Calculated properties

With r²SCAN-D4//ωB97X-D3(BJ), we obtain for gaseous AuCl(NH3) (name: amminechlorogold) (remark: not checked against measurements) a vertical ionization energy of 8.97 eV, an AIE of 8.90 eV, a vertical electron affinity of 0.45 eV, an EA_ad (anion is a loosely bound fragment complex) of 0.49 eV and a negative-ion vertical detachment energy (ion made up of loosely held fragments) of 2.77 eV.

With B2GP-PLYP-D3(BJ)//ωB97X-D3(BJ), we obtain for gaseous HfOI2 (name: diiodooxohafnium) (remark: not checked against measurements) a vertical ionization energy of 9.86 eV, an AIE of 9.28 eV and an adiabatic EA of 2.23 eV.

With CCSD(T)//ωB97X-D3(BJ), we obtain for gaseous MoOBr2 (name: dibromooxomolybdenum) (remark: not checked against measurements) a vertical ionization energy of 9.08 eV, an AIE of 8.95 eV, a vertical electron affinity of 2.11 eV, an adiabatic EA of 2.24 eV and a vertical detachment energy of the anion of 2.26 eV.

Calculations on gaseous IrCl4 (name: iridium tetrachloride) with PBE0-D3(BJ)//ωB97X-D3(BJ) (remark: not checked against measurements) yield a vertical ionization energy of 10.59 eV, an AIE of 9.33 eV, a vertical electron affinity of 4.27 eV, an adiabatic EA of 4.41 eV and a vertical detachment energy of the anion of 4.53 eV.